First-principles data

Formula & Symmetry & System & Method & Remark & Result \\
\hline
InMo$_3$Te$_3$(0001) surface & P6$_3$/m, no. 176 & slab thickness = 9.2 Å & GGA-PBE & - & E$_{vac}$ − E$_{VBM}$ 4.48 eV \\
Ga4C3 & R-3m & neutral C interstitial, 28-atom cell, Ga-rich & RPBE & doubtful: it includes the strain energy of another functional's geometry & ΔE$_f$ 2.85 eV \\